First-principles data

crystal & symmetry & functional & remark & mixing enthalpy with respect to Fm-3m AlN and Fm-3m InN [meV per atom] \\
\hline
cubic ordered Al0.25In0.75N & No. 221 & PBE+D3 & doubtful: the cell and its end members may not have kept one structure & 209.4 \\